DFT results

Q: What does rev-vdW-DF2 give for Cl elimination from adsorbed SiCl4 to adsorbed SiCl3 on Si-terminated CoSi2(111) already carrying 9.0 Cl/nm² (1.12 nm² cell) (remark: the barrier may be too high, as the path starts above the reactants' lowest state; the saddle has no imaginary mode on a rigid slab; the surface itself rearranges; the layer rearranges into a higher form than its reference, and a lower one may exist; may include a further rebuilding of the surface; the saddle is mainly another motion than the bond's breaking)?
A: The TS Si···Cl distance (bond cleavage) is 3.23 Å, the net Bader charge of the adsorbate at the transition state is -0.67 e and the ZPE correction to the forward barrier is -0.02 eV.

Q: What does rev-vdW-DF2 give for SiHCl3* ⟶ SiHCl2* + Cl* on a 7.6 nm⁻² Si-precovered, Si-terminated IrSi(011) surface (b < a < c) (1.57 nm² cell) (remark: the saddle is mainly another motion than the bond's breaking)?
A: The TS Si···Cl distance (bond cleavage) is 2.11 Å, the magnitude of the imaginary frequency at the transition state in the rigid-slab approximation is 83 1/cm, the net Bader charge of the adsorbate at the transition state is -0.26 e and the ZPE correction to the forward barrier is -0.01 eV.

Task: estimate the rev-vdW-DF2 result for adsorbed Si2Cl6 → adsorbed SiCl2SiCl3 + adsorbed Cl on Ni/Si-terminated NiSi(111) bearing 1.9 acac ligands per nm² (1.54 nm² cell, acac: acetylacetonate).
Answer: TS Si···Cl distance (bond cleavage) 2.12 Å, magnitude of the imaginary frequency at the transition state in the rigid-slab approximation 73 1/cm, net Bader charge of the adsorbate at the transition state -0.36 e and ZPE correction to the forward barrier -0.02 eV

Task: estimate the rev-vdW-DF2 result for the reaction SiCl* → Cl* + Si* on Si-terminated NiSi2(111) precovered with 15.6 Si per nm² (1.15 nm² cell) (remark: the barrier may be too high, as the path starts above the reactants' lowest state).
Answer: TS Si···Cl distance (bond cleavage) 2.68 Å, magnitude of the imaginary frequency at the transition state in the rigid-slab approximation 127 1/cm, net Bader charge of the adsorbate at the transition state -0.25 e and ZPE correction to the forward barrier -0.03 eV

Q: What does rev-vdW-DF2 give for the reaction SiH3Cl* → SiH3* + Cl* on Si-terminated tetragonal WSi2(112) precovered with 9.6 CO per nm² (1.24 nm² cell) (remark: the layer has a lower arrangement that the search missed; the surface itself rearranges; counts from the reactant's rearranged layer; the top may be too high, as its layer is in a higher form than the reactant's; the search may have missed a lower arrangement of the layer; may include a further rebuilding of the surface; the layer is metastable)?
A: The TS Si···Cl distance (bond cleavage) is 2.37 Å, the magnitude of the imaginary frequency at the transition state in the rigid-slab approximation is 221 1/cm, the net Bader charge of the adsorbate at the transition state is -0.18 e and the ZPE correction to the forward barrier is -0.04 eV.